r²SCAN+rVV10 predicts that trivalent Si center back-bonded to two N atoms and one O atom near the Si(001)/Si4O5N2 interface (1.9 Å into the amorphous Si4O5N2 from interface 1, total charge 0, reaction: Si• + H2O → Si-OH + H) (remark: one path at one site in one model; an end point may not be fully relaxed; not checked against measurements) has an EFS relative to neutral DB + H2O(g) of -0.67 eV. r²SCAN+rVV10 gives Si dangling bond with two Si and one O back bonds near the Si(001)/Al2O3 interface (0.6 Å into the Si from interface 1, the upper (001) face of Si against Al2O3, total charge 0, reaction: Si• + H2O → Si-OH + H) (remark: one path at one site in one model; the released atom ends up bonded, not free; an end point may not be fully relaxed; not checked against measurements) an EFS relative to neutral DB + H2O(g) of -0.88 eV. HISS gives a threefold-coordinated Ga atom with one dangling bond and three N neighbours, near the interface between SiO2 and the polar faces of Al0.25Ga0.75N (0.6 Å into the Al0.25Ga0.75N from interface 1, the metal face, (0001), of Al0.25Ga0.75N against SiO2, total charge 0, reaction: Ga• + H2O → Ga-OH + H) (remark: one path at one site in one model; the released atom ends up bonded, not free; an end point may not be fully relaxed; may include a change elsewhere in the stack; the end is hardly a minimum; the products have a lower arrangement; not checked against measurements) an EFS relative to neutral DB + H2O(g) of 0.41 eV. hybrid DFT (HSE06) gives an interfacial Si dangling bond (O₂Si back-bonds) at the Si(110)/SiO2 interface (1.4 Å into the amorphous SiO2 from interface 1, total charge 0, reaction: Si• + H2O → Si-OH + H) (remark: one path at one site in one model; the released atom ends up bonded, not free; an end point may not be fully relaxed; not checked against measurements) an EFS relative to neutral DB + H2O(g) of -0.63 eV. LC-ωPBE predicts that a Si dangling bond (backed by two O and one Si) near the interface of SiO2 on Si0.75Ge0.25(110) strained to Si (1.4 Å into the amorphous SiO2 from interface 1, total charge 0, reaction: Si• + H2O → Si-OH + H) (remark: one path at one site in one model; the released atom ends up bonded, not free; an end point may not be fully relaxed; not checked against measurements) has an EFS relative to neutral DB + H2O(g) of -0.61 eV. RPBE gives a silicon dangling bond back-bonded to three silicon atoms near the interface of HfO2 with Si(001) (0.7 Å into the Si from interface 2, the lower (001) face of Si against HfO2, total charge 0, reaction: Si• + H2O → Si-OH + H) (remark: one path at one site in one model; the released atom ends up bonded, not free; an end point may not be fully relaxed; the path dips below its end; not checked against measurements) an EFS relative to neutral DB + H2O(g) of -0.33 eV. LC-ωPBE gives a Si dangling bond (backed by two O and one Ge) near the interface of SiO2 on Ge(001) (1.1 Å into the amorphous SiO2 from interface 2, total charge 0, reaction: Si• + H2O → Si-OH + H) (remark: one path at one site in one model; the bonds that change differ from those named; the released atom ends up bonded, not free; an end point may not be fully relaxed; the path dips below its end; not checked against measurements) an EFS relative to neutral DB + H2O(g) of -0.58 eV. hybrid DFT (HSE06) predicts that Ge dangling bond with two Ge and one O back bonds near the Ge(001)/Al2O3 interface (0.3 Å into the Ge from interface 2, the lower (001) face of Ge against Al2O3, total charge 0, reaction: Ge• + H2O → Ge-OH + H) (remark: one path at one site in one model; the bonds that change differ from those named; the released atom ends up bonded, not free; not checked against measurements) has an EFS relative to neutral DB + H2O(g) of 0.27 eV.